| Crystal | System | Method | Bader atomic charge Q(Hf) of the reacting atom in the transition-state structure [e] | Bader atomic charge Q(O) of the reacting atom in the transition-state structure [e] | Bader atomic charge Q(Si) of the reacting atom in the transition-state structure [e] | Bader atomic charge Q(Cl) of the reacting atom in the transition-state structure [e] |
|---|---|---|---|---|---|---|
| bare m-HfO2(-111) | reaction SiMe3Cl → SiMe3* + Cl* (dissociative adsorption), 1.31 nm² slab cell | r2SCAN+rVV10 | 2.71 | -1.34 | 2.93 | -0.77 |